Simulation summary

According to harmonic transition-state theory on RPBE//rev-vdW-DF2, the dissociation of adsorbed MoCl₄ into adsorbed MoCl₃ and Cl on Cl-precovered Mo(321) (7.2 Cl atoms per nm²) (1.11 nm² cell) (remark: the saddle has no imaginary mode on a rigid slab; the layer rearranges into a higher form than its reference, and a lower one may exist; the saddle is mainly another motion than the bond's breaking; may be too fast, as any rise to the separated fragments isn't counted) has a log10 of the reactive sticking probability at 300 °C, assuming no blocking by the layer of -9.2.
According to harmonic transition-state theory on RPBE//rev-vdW-DF2, the bond-breaking step Si₂H₆* → SiH₃SiH₂* + H* on fluorine-precovered iridium (211), 12.8 F nm⁻² (1.09 nm² cell) (remark: the layer rearranges into a higher form than its reference, and a lower one may exist; the barrier may be too low, as DFT didn't follow the whole path; an earlier saddle may be higher) has a log10 of the reactive sticking probability at 300 °C, assuming no blocking by the layer of -11.6.
At the harmonic transition-state theory on RPBE//rev-vdW-DF2 level, the reaction CH3CH2OH* → CH2CH2OH* + H* on Ru(0001) precovered with 2.9 CH2CHCH2 per nm² (1.02 nm² cell) (remark: any barrier to entering the layer is left out) shows a log10 of the reactive sticking probability at 300 °C, assuming no blocking by the layer of -18.5.